Simulation summary

According to PET-OMAD-S (machine-learned potential), a Li<sub>Mg</sub> center (site 2 of 2) in Mg<sub>2</sub>O<sub>6</sub>ScW (space group #146) (1 in every 8 substituted) has a substitution energy E<sub>sub</sub> of -0.2 eV.
At the r²SCAN+D3(BJ) level, a Sn<sub>In</sub> center (site 2 of 2) in Al<sub>3</sub>GaIn<sub>2</sub>P<sub>6</sub> (space group #6) (1 in every 4 substituted) shows a substitution energy E<sub>sub</sub> of 1.5 eV.
At the MS0 level, Sc incorporated on the Mo sublattice (Sc_Mo) (next to 4 S and 2 Se) in Mo₃ReS₄Se₄ (space group Imm2) (sublattice concentration 1/6) (remark: doubtful: it includes the strain energy of another functional's geometry) shows a substitution energy E<sub>sub</sub> of -2.3 eV.
According to HSE06, a Mg<sub>Co</sub> center in Ba<sub>2</sub>CoNZn (space group #123) (1 in every 6 substituted) has a substitution energy E<sub>sub</sub> of -0.1 eV.
At the optPBE-vdW level, a Ga<sub>Hg</sub> center (site 1 of 4) in ordered Cd<sub>0.125</sub>Hg<sub>0.5</sub>Zn<sub>0.375</sub>Te (space group #8) (1 in every 12 substituted) (remark: doubtful: it includes the strain energy of another functional's geometry) shows a substitution energy E<sub>sub</sub> of -0.3 eV.
According to LDA, an I<sub>Se</sub> center (site 1 of 3) in ordered Mg<sub>0.4</sub>Cd<sub>0.6</sub>Se (space group #119) (1 in every 25 substituted) (remark: doubtful: it includes the strain energy of another functional's geometry) has a substitution energy E<sub>sub</sub> of 0.8 eV.
At the PET-OMAD-S (machine-learned potential) level, a Ge<sub>In</sub> center in AgCaInY (space group #216) (1 in every 8 substituted) shows a substitution energy E<sub>sub</sub> of -0.7 eV.
According to SCAN+rVV10, a Cl<sub>S</sub> center in FeSSe (space group #14) (1 in every 8 substituted) (remark: doubtful: it includes the strain energy of another functional's geometry) has a substitution energy E<sub>sub</sub> of 1.1 eV.
According to r²SCAN+SOC, an Al<sub>Si</sub> center in Nb<sub>2</sub>Si<sub>2</sub>Ti (space group #127) (1 in every 12 substituted) has a substitution energy E<sub>sub</sub> of 0.9 eV.
According to LDA, a Sn<sub>Sb</sub> center (site 1 of 3) in SbTe (space group #164) (1 in every 24 substituted) (remark: doubtful: it includes the strain energy of another functional's geometry) has a substitution energy E<sub>sub</sub> of -0.5 eV.
At the LDA level, a Zr<sub>Y</sub> center (14-fold site) in In<sub>2</sub>RuY<sub>6</sub> (space group #157) (1 in every 18 substituted) (remark: doubtful: it includes the strain energy of another functional's geometry) shows a substitution energy E<sub>sub</sub> of 0.1 eV.
According to HSE06, a Zr<sub>Ti</sub> center in GeHf<sub>2</sub>O<sub>8</sub>Ti (space group #47) (1 in every 4 substituted) has a substitution energy E<sub>sub</sub> of -1.0 eV.
At the MS1 level, a Cd<sub>Cu</sub> center (next to 4 Cu, 2 Fe and 8 Hf) in Cu<sub>3</sub>FeHf<sub>4</sub> (space group #47) (1 in every 12 substituted) (remark: doubtful: it includes the strain energy of another functional's geometry) shows a substitution energy E<sub>sub</sub> of 0.8 eV.
At the HSE06 level, Mg substituting for Ca (site 1 of 2) in Ca2Al3Si4 (space group P21) (1 in 8) shows a substitution energy E<sub>sub</sub> of 1.3 eV.
At the TM level, an Ag<sub>Cu</sub> center in CuLa<sub>2</sub>Pd<sub>2</sub> (space group #12) (1 in every 6 substituted) (remark: doubtful: it includes the strain energy of another functional's geometry) shows a substitution energy E<sub>sub</sub> of -0.2 eV.
According to r²SCAN, Pt substituting for Cu (next to 7 Cu, 2 Ni and 3 Zn) in NiCu7Zn4 (space group P-1) (1 in 14) has a substitution energy E<sub>sub</sub> of -0.7 eV.